Simulation summary

With r²SCAN+rVV10, we obtain for LaPtP (lanthanum platinum phosphide) [I41md] a net magnetic moment μ of 0.00 Bohr magnetons per atom.
With DFT (r2SCAN), we obtain for SmAu4Al8 [I4/mmm] a V/N of 17.4 A^3/atom.
Calculations on LiBa2P (lithium barium phosphide) [P63/mmc] with DFT (r2SCAN) yield a V/N of 37.0 A^3/atom.
Calculations on YCuSb (yttrium copper antimonide) [F-43m] with DFT (r2SCAN) yield a mass density of 6.83 g/cc, a cohesive energy Ec of 4.18 eV/atom and a DOS at the Fermi level of 0.453 per eV per atom.